{"formula": "LiHg2InSe2S2", "sg": "P-4", "case": "+1% biaxial strain in the (001) plane", "xc": "DFT-r2SCAN", "lattice strain perpendicular to the (001) planes [%]": -1.393}
{"formula": "C₆H₃Cl₂NO₂", "sg": "P2₁/m", "case": "at 4 GPa", "xc": "r²SCAN+D3(BJ)", "remark": "doubtful: two programs disagree under rVV10", "directionally averaged hole effective mass (harmonic mean) [mₑ]": 3.373}